DFT results

* RuO2_ads on ruthenium (10-11): rev-vdW-DF2 (remark: this method missed its lab check) adsorption energy (negative if bound) -6.25 eV, formation energy (against Ru(s), H2O(g) and H2(g)) -0.22 eV
* SiCl4 adsorbed on bare α-Al2O3(0001), coverage 0.73 per nm², intact: RPA@PBEsol//r2SCAN+rVV10 (remark: not checked against measurements; at best metastable, as a reacted form is lower in r2SCAN+rVV10) adsorption energy (negative if bound) -0.49 eV